## cadmium bismuth antimonide CdBiSb [No. 156]
GGA-PBEsol results
remark: without LO-TO splitting
top optical phonon: 111 cm⁻¹

## nickel indium tin antimonide Ni6In2SnSb [No. 187]
PET-OMat-S (machine-learned potential) results
remark: without LO-TO splitting
top optical phonon: 282 cm⁻¹

## YCuP [I41md]
GGA-PBEsol results
remark: without LO-TO splitting
top optical phonon: 372 cm⁻¹

## intermetallic CaY5Ru4 [No. 123]
MACE-MPA-0 (machine-learned potential) results
remark: without LO-TO splitting
top optical phonon: 180 cm⁻¹